{"compound": "wurtzite GaN", "space_group": "P6₃mc, hexagonal", "system": "pair made of Mn substituting for Ga and Mg substituting for Ga, charge 0, spin 3/2, about Cs symmetry, nucleus: Ga with 4 N at 1.94 to 1.98 Å, 3.17 Å from the atom with the most spin, mean of 2 alike", "method": "r2SCAN on HSE06 geometries", "⁶⁹Ga quadrupolar coupling constant C_Q [MHz]": 8.90, "site spin magnetisation (Voronoi-cell integration) [electrons]": 0.006}